DFT results

1. NbWMo2S8 in Imm2, +1% biaxial strain parallel to (010): GFN1-xTB (tight binding) (remark: doubtful: it relaxed to a cell whose proportions differ from the given one's by over 8%) calculated E_g 0.00 eV
2. PbSrHf2O6 in Pmm2: DFT-r2SCAN calculated E_g 3.92 eV
3. Ni3Cu3Sn2 in Pm, strained +4.5% in shear between [010] and [001]: DFT-r2SCAN calculated E_g 0.00 eV
4. WN in P63mc, +2.4% biaxial strain parallel to (10-10): PW91 calculated E_g 0.00 eV
5. MgGa2O4 in R3m: HSE06@PBE calculated E_g 3.94 eV
6. WMo2CrN4 in P3m1, -1% biaxial strain parallel to (0001): DFT-PBE (remark: doubtful) calculated E_g 0.00 eV
7. chalcopyrite CuGaTe2 in I-42d, +1.6% biaxial strain in the (001) plane: PBE0 calculated E_g 1.64 eV; vs expt.: CuGaTe2 (I-42d): band gap = 1.24 eV (300 K, p-type)
8. ZnO: PBE+D3(BJ) calculated E_g 0.75 eV; vs expt.: band gap = 3.3 eV (adamantine, 300 K)